{"compound": "Ga5Cu3La2", "space_group": "P-4m2", "method": "r2SCAN meta-GGA", "free-carrier plasma frequency [eV]": 4.75, "Fermi-surface rms average of v_F [×10⁵ m/s]": 6.52, "electrical resistivity times electron MFP [×10⁻¹⁶ Ω m²]": 15.0, "ħω_p,min [eV]": 4.69, "largest principal plasma frequency [eV]": 4.78, "ρλ along the most favorable axis [×10⁻¹⁶ Ω m²]": 14.0}
{"compound": "IrNiFe6", "space_group": "Cmmm", "method": "r2SCAN meta-GGA", "free-carrier plasma frequency [eV]": 4.85, "Fermi-surface rms average of v_F [×10⁵ m/s]": 4.86, "electrical resistivity times electron MFP [×10⁻¹⁶ Ω m²]": 14.3, "ħω_p,min [eV]": 4.54, "largest principal plasma frequency [eV]": 5.18, "ρλ along the most favorable axis [×10⁻¹⁶ Ω m²]": 11.5}
{"compound": "NiSiAsO", "space_group": "P4/nmm", "method": "r2SCAN meta-GGA", "free-carrier plasma frequency [eV]": 3.87, "Fermi-surface rms average of v_F [×10⁵ m/s]": 4.02, "electrical resistivity times electron MFP [×10⁻¹⁶ Ω m²]": 14.5, "ħω_p,min [eV]": 1.95, "largest principal plasma frequency [eV]": 4.53, "ρλ along the most favorable axis [×10⁻¹⁶ Ω m²]": 11.2}
{"compound": "InCu2Er2", "space_group": "P4/mbm", "method": "r2SCAN meta-GGA", "free-carrier plasma frequency [eV]": 4.06, "Fermi-surface rms average of v_F [×10⁵ m/s]": 4.03, "electrical resistivity times electron MFP [×10⁻¹⁶ Ω m²]": 13.2, "ħω_p,min [eV]": 3.33, "largest principal plasma frequency [eV]": 5.23, "ρλ along the most favorable axis [×10⁻¹⁶ Ω m²]": 8.93}
{"compound": "VRh", "space_group": "P4/mmm", "method": "r2SCAN meta-GGA", "free-carrier plasma frequency [eV]": 7.07, "Fermi-surface rms average of v_F [×10⁵ m/s]": 4.93, "electrical resistivity times electron MFP [×10⁻¹⁶ Ω m²]": 5.24, "ħω_p,min [eV]": 7.04, "largest principal plasma frequency [eV]": 7.08, "ρλ along the most favorable axis [×10⁻¹⁶ Ω m²]": 5.04}
{"compound": "Li5SnAs3", "space_group": "C2/c", "method": "r2SCAN meta-GGA", "free-carrier plasma frequency [eV]": 0.98, "Fermi-surface rms average of v_F [×10⁵ m/s]": 2.62, "electrical resistivity times electron MFP [×10⁻¹⁶ Ω m²]": 144, "ħω_p,min [eV]": 0.69, "largest principal plasma frequency [eV]": 1.34, "ρλ along the most favorable axis [×10⁻¹⁶ Ω m²]": 84.9}
{"compound": "Ni3Bi2Se2", "space_group": "R-3m", "method": "r2SCAN meta-GGA", "free-carrier plasma frequency [eV]": 4.62, "Fermi-surface rms average of v_F [×10⁵ m/s]": 6.02, "electrical resistivity times electron MFP [×10⁻¹⁶ Ω m²]": 14.5, "ħω_p,min [eV]": 4.55, "largest principal plasma frequency [eV]": 4.65, "ρλ along the most favorable axis [×10⁻¹⁶ Ω m²]": 14.1}
{"compound": "rock-salt LaSb", "space_group": "Fm-3m", "method": "r2SCAN+rVV10", "free-carrier plasma frequency [eV]": 0.97, "Fermi-surface rms average of v_F [×10⁵ m/s]": 4.11, "electrical resistivity times electron MFP [×10⁻¹⁶ Ω m²]": 227}
{"compound": "NdRh2Si2", "space_group": "I4/mmm", "method": "r2SCAN meta-GGA", "free-carrier plasma frequency [eV]": 4.27, "Fermi-surface rms average of v_F [×10⁵ m/s]": 4.83, "electrical resistivity times electron MFP [×10⁻¹⁶ Ω m²]": 15.1, "ħω_p,min [eV]": 3.71, "largest principal plasma frequency [eV]": 5.21, "ρλ along the most favorable axis [×10⁻¹⁶ Ω m²]": 11.2}
{"compound": "IrCoZr3", "space_group": "C2/m", "method": "r2SCAN meta-GGA", "free-carrier plasma frequency [eV]": 2.51, "Fermi-surface rms average of v_F [×10⁵ m/s]": 2.27, "electrical resistivity times electron MFP [×10⁻¹⁶ Ω m²]": 19.6, "ħω_p,min [eV]": 2.28, "largest principal plasma frequency [eV]": 2.65, "ρλ along the most favorable axis [×10⁻¹⁶ Ω m²]": 17.6}
{"compound": "Y2AuGa", "space_group": "P21/m", "method": "r2SCAN meta-GGA", "free-carrier plasma frequency [eV]": 2.33, "Fermi-surface rms average of v_F [×10⁵ m/s]": 3.57, "electrical resistivity times electron MFP [×10⁻¹⁶ Ω m²]": 36.0, "ħω_p,min [eV]": 1.27, "largest principal plasma frequency [eV]": 2.94, "ρλ along the most favorable axis [×10⁻¹⁶ Ω m²]": 24.3}
{"compound": "GaSc3C", "space_group": "Pm-3m", "method": "r2SCAN meta-GGA", "free-carrier plasma frequency [eV]": 0.68, "Fermi-surface rms average of v_F [×10⁵ m/s]": 2.28, "electrical resistivity times electron MFP [×10⁻¹⁶ Ω m²]": 252}
{"compound": "Ni4Zn3Al", "space_group": "P4/mmm", "method": "r2SCAN meta-GGA", "free-carrier plasma frequency [eV]": 5.93, "Fermi-surface rms average of v_F [×10⁵ m/s]": 6.44, "electrical resistivity times electron MFP [×10⁻¹⁶ Ω m²]": 10.1, "ħω_p,min [eV]": 5.00, "largest principal plasma frequency [eV]": 7.47, "ρλ along the most favorable axis [×10⁻¹⁶ Ω m²]": 7.48}
{"compound": "La13Mg2", "space_group": "P-1", "method": "r2SCAN meta-GGA", "free-carrier plasma frequency [eV]": 2.02, "Fermi-surface rms average of v_F [×10⁵ m/s]": 2.14, "electrical resistivity times electron MFP [×10⁻¹⁶ Ω m²]": 27.9, "ħω_p,min [eV]": 1.89, "largest principal plasma frequency [eV]": 2.12, "ρλ along the most favorable axis [×10⁻¹⁶ Ω m²]": 25.6}
{"compound": "In3Ag2Ba2", "space_group": "C2/m", "method": "r2SCAN meta-GGA", "free-carrier plasma frequency [eV]": 3.80, "Fermi-surface rms average of v_F [×10⁵ m/s]": 5.72, "electrical resistivity times electron MFP [×10⁻¹⁶ Ω m²]": 21.5, "ħω_p,min [eV]": 3.05, "largest principal plasma frequency [eV]": 4.19, "ρλ along the most favorable axis [×10⁻¹⁶ Ω m²]": 18.1}
{"compound": "Ga2Zn4La3", "space_group": "C2/m", "method": "r2SCAN meta-GGA", "free-carrier plasma frequency [eV]": 2.60, "Fermi-surface rms average of v_F [×10⁵ m/s]": 3.21, "electrical resistivity times electron MFP [×10⁻¹⁶ Ω m²]": 26.0, "ħω_p,min [eV]": 2.38, "largest principal plasma frequency [eV]": 2.96, "ρλ along the most favorable axis [×10⁻¹⁶ Ω m²]": 20.7}